| Compound | Symmetry | Case | Theory | Result |
|---|---|---|---|---|
| Ge | Fd-3m | substitutional Te on the Ge site at the 90° Shockley partial dislocation, Burgers vector 1/6⟨112⟩, line along ⟨110⟩, glide plane (111), core structure: glide set, with the double-period reconstruction, one defect per 16.1 Å of line | r2SCAN meta-GGA | Te nearest-neighbour distance at the dislocation core (q = +1) 2.67 angstrom; Löwdin atomic charge of Te at the dislocation core (defect charge state +1) 0.33 e; m_Hirshfeld(Te) at the dislocation core, q = +1 0.08 μ_B; distance from the dislocation core center to the most stable site, q = +1 2.9 angstrom; percentage excess in Voronoi volume, in the pristine core, at its preferred site in charge state +1 3.1 % |
| InP | F-43m | Te on P's site at the In core of the 30° Shockley partial, Burgers vector 1/6⟨112⟩, line along ⟨110⟩, glide plane (111), core structure: glide set, with its core atoms paired along the line, one defect per 16.7 Å of line | r2SCAN meta-GGA | Te nearest-neighbour distance at the dislocation core (q = +1) 2.85 angstrom; Löwdin atomic charge of Te at the dislocation core (defect charge state +1) 0.04 e; distance from the dislocation core center to the most stable site, q = +1 2.1 angstrom; percentage excess in Voronoi volume, in the pristine core, at its preferred site in charge state +1 7.3 % |